crystal	theory	remark	energy of the segregated solute minus that at its most stable site in bulk Mo [eV]
Cl transport along the Σ9 (221)[1-10] symmetric tilt GB in bcc Mo	r2SCAN	this method missed its lab check	-2.41